Computed values

RePtS4 (space group P2/m) by PBE+D3(BJ) → avg. NN distance at the Re site (6 neighbors) 2.383 Å
HfReSe4 (space group P2/m) by PBE+D3(BJ) → avg. NN distance at the Re site (6 neighbors) 2.555 Å
Re2S3Se (space group Pm) by PBE+D3(BJ) → avg. NN distance at the Re site (6 neighbors) 2.439 Å
TaWReAsP2 (space group Cm) by LDA → avg. NN distance at the Re site (6 neighbors) 2.452 Å